reaction Ti(CH3)2Cp2(g) + Si2H6(g) → TiSi2(s) + 2 CpH(g) + C2H4(g) + 3 H2(g) | ωB97M(2) with measured sublimation enthalpies and rev-vdW-DF2's formation energy of the solid (remark: the same calculation in ωB97M-V missed its lab check) | enthalpy change of the reaction at 298 K 0.55 eV
tetragonal (P42/nmc) ZrO2 with Al on 3.12% of the cation sites, Ga on 3.12% of the cation sites and compensating vacancies on 1.56% of the O sites, stress-free, one quasi-random Zr30AlGaO63 cell | HSE (remark: not checked against measurements) | shortest pseudocubic lattice parameter 5.063 Å | second-longest pseudocubic lattice parameter 5.063 Å | largest pseudocubic lattice parameter 5.199 Å
gaseous SbCl2Br, name: bromodichloroantimony | binary-encounter-Bethe (BEB) theory on Hartree-Fock orbitals with an ωB97M-V threshold (remark: not checked against measurements) | total electron impact ionisation cross-section at 100 eV 13.0 Å² | total electron impact ionisation cross-section at 200 eV 9.83 Å² | total electron impact ionisation cross-section at 500 eV 5.53 Å² | total electron impact ionisation cross-section at 1000 eV 3.29 Å²
surface-fluorinated wurtzite ZnO(10-10), θ(F) = 11.9 nm⁻², ligand transfer F* + NbCl5 → Cl* + NbFCl4, which hands Cl to a top Zn atom (originally bonded to 4 F and 1 O), 1.34 nm² cell | transition-state theory on HSE06-D3(BJ)//r²SCAN+rVV10 (remark: r2SCAN+rVV10 missed its lab check on barriers; a higher saddle may lie on the way; a ligand has nearly transferred in the adsorbed state; a lower path may exist; much of the barrier may be the way back from a partly reacted state; the products lie above the transition state; the surface is metastable, as it has a lower form) | log10 k (k in s⁻¹) at 150 °C, starting from the adsorbed state 10.2 | log10 k (k in s⁻¹) at 250 °C, starting from the adsorbed state 10.7 | log10 k (k in s⁻¹) at 350 °C, starting from the adsorbed state 11.0
amorphous SiO2 with 4.1 OH groups/nm², N atom (in C8H25N4Sn; bonded to 2 C and Sn; accepting an H bond from O) of reacted Sn(NMe2)4 (turned into C8H25N4Sn (with H from the slab, on O)), coverage 0.69 per nm² | r²SCAN ΔSCF on r²SCAN+rVV10 geometries (remark: not checked against measurements; one small patch, and a learned potential made the glass; the surface is metastable, as it has a lower form; other products may be lower) | N 1s core-level shift relative to N bonded to 2 C and Sn in gas-phase Sn(NMe2)4 1.00 eV | N 1s BE shift (initial-state only, vs. N bound to 2 C and Sn in TDMASn gas) 1.61 eV | final-state (screening) part of the N 1s shift (relative to N bonded to 2 C and Sn in gaseous Sn(NMe2)4) -0.61 eV
tantalum(IV) carbide [Fm-3m], copper diffusion by exchange with a vacancy, on Ta's site, paired with a vacancy of Ta | PBEsol on r²SCAN geometries (remark: not checked against measurements) | binding energy of the solute–vacancy pair (positive values mean binding) -0.12 eV
amorphous ternary oxide containing indium and zinc in a mole ratio of 1 to 5, O atom (bonded to 4 Zn; 3.00 Å from the defect) (the lower in coupling of 2 such) at interstitial H (charge -1; as a hydroxyl; nearest metals Zn at 2.3 Å, Zn at 2.3 Å, In at 2.5 Å, Zn at 2.6 Å and Zn at 2.6 Å) | HSE06 on r²SCAN geometries (remark: such values missed their lab check; a learned potential made the glass; it may ionize in a larger cell; metals trap two of the electrons, and in HSE06 such forms are almost never as stable as charge +1; includes a lasting rearrangement of the glass) | ¹⁷O QCC (C_Q) -0.60 MHz
wz-AlN:Sr,Hf with 25% Sr and 25% Hf as percentages of all cation sites, stress-free, one quasi-random Al24Sr12Hf12N48 cell, single domain | GGA-PBEsol (remark: not checked against measurements) | C11 197 GPa | C12 108 GPa | C13 102 GPa | C33 142 GPa | C44 61 GPa
gas-phase dissociation SiCl3(NHMe) → SiCl3 + NHMe | r²SCAN-D4//ωB97X-D3(BJ) (remark: not checked against measurements) | D_0 4.08 eV
IrSi [Pnma], free-standing 0.95 nm diameter [100] nanowire, 28 atoms per repeat, as Ir14Si14, 300 K, current along the wire | PBEsol + non-self-consistent spin-orbit coupling on rescaled r²SCAN geometries (remark: not checked against measurements; very sensitive to the Fermi level) | ballistic Landauer conductance 1.43 G₀ | ballistic conductance normalised to cross-sectional area 0.156 ×10¹⁵ S/m² | per-area ballistic conductance ratio (G/A)/(G/A)_bulk 0.808 | conductivity relative to bulk at the same constant relaxation time 0.425
gas-phase dissociative ionization e⁻ + Sr(allyl)2 → Sr(allyl) + allyl⁺ + 2 e⁻ | PBE0-D3(BJ)//ωB97X-D3(BJ) (remark: not checked against measurements) | 0 K thermochemical threshold energy 10.50 eV
iridium [Fm-3m], He bound to a monovacancy, He next to 12 Ir | r²SCAN+rVV10 on rescaled r²SCAN geometries (remark: not checked against measurements) | binding energy of interstitial helium to the vacancy excluding ZPE (positive for attraction) 5.18 eV | trapping energy of interstitial helium at the vacancy (positive if trapping is favourable, including r2SCAN zero-point energy) 5.19 eV
amorphous mixed oxide of indium, gallium and zinc in the atomic proportions 2:2:1, O atom (bonded to 2 Ga and 1 Zn; 2.91 Å from the defect) at interstitial H (charge +1; as a hydroxyl; nearest metals Zn at 2.3 Å, Zn at 2.5 Å, In at 2.7 Å, Ga at 2.9 Å and Ga at 3.0 Å) | r²SCAN (remark: such values missed their lab check; a learned potential made the glass; includes a lasting rearrangement of the glass) | ¹⁷O QCC (C_Q) 5.77 MHz | quadrupolar asymmetry parameter η_Q 0.29
amorphous In-Ga-Zn oxide (In:Ga:Zn = 1:1:2), In atom (bonded to 6 O; 3.88 Å from the defect) at interstitial H (charge -1; as H on metal; nearest metals Ga at 1.6 Å, Zn at 2.1 Å, Ga at 2.6 Å, Zn at 2.7 Å and Ga at 3.1 Å) | r²SCAN (remark: such values missed their lab check, which had only other elements; a learned potential made the glass; usually not the lowest form at this charge) | ¹¹⁵In C_Q 263 MHz | quadrupolar asymmetry parameter η_Q 0.84
Ti adatom on freestanding monolayer 1T-HfS2 | HSE (remark: such sites, shapes and spins missed their lab check) | net spin magnetic moment (q = +2) 2 μ_B | minimum Ti–S distance for defect charge +2 2.42 Å | perpendicular height of the Ti atom above the sheet's outermost atomic plane for q = +2 1.27 Å | Bader (QTAIM) charge of the Ti atom, q = +2 1.45 e | net spin magnetic moment (q = +1) 3 μ_B | minimum Ti–S distance for defect charge +1 2.38 Å
zirconium(IV) carbide [Fm-3m], copper diffusion by exchange with a vacancy, on C's site, paired with a vacancy of C | optB86b-vdW on r²SCAN geometries (remark: not checked against measurements) | binding energy of the solute–vacancy pair (positive values mean binding) 0.11 eV